First-principles data

When Pb4Sn4Se2TeS5 in Pm is calculated with sX-LDA (remark: doubtful: it includes the strain energy of another functional's geometry), the mixing energy relative to Pb2Sn2SeTe3 and Pb2Sn2SeS3 in the R3m structure is 11.87 meV per atom.